Calculated properties

At the r2SCAN level, La4Sc2O [I4/mmm] (remark: doubtful: the cell is unstable against strain in DFT) shows an elastic constant C11 of 65.01 GPa, an elastic constant C12 of 28.39 GPa, an elastic constant C13 of 16.46 GPa, an elastic constant C33 of 48.92 GPa and an elastic constant C44 of -58.66 GPa.

According to r2SCAN, F₆GeIr [R3̄] has a volume of 12.8 Å³/atom.